DFT results

Q: What does r²SCAN give for the (110) surface of marcasite-type RuAs2 (space group Pnnm) (ending in As over As and 2 Ru)?
A: The scalar surface stress ½ Tr f (positive if tensile) is 2.2 N/m.

Task: estimate the r2SCAN+rVV10 with HSE06 band edges result for Bi on S's site in AcBi3S6 (space group P21/m) (site 2e at 0.1 0.25 0.93) (remark: further charges may be stable).
Answer: N_unpaired (q = +3) 0.00, N_unpaired (q = 0) 1 and N_unpaired (q = -1) 0.00

Q: What does r²SCAN give for the (110) surface of SrAl2 (space group Imma) (ending in Al over Sr)?
A: The surface energy per unit area is 1.04 J m⁻².

Q: What does r2SCAN with HSE06 band edges give for a Hf dopant on a Mg site in Zn₇MgSe₈ (space group F4̄3m) (remark: further charges may be stable)?
A: The charge-state transition level (2+/+) referenced to the VBM is 1.72 eV and the charge-state transition level (2+/+) under the CBM is 0.77 eV.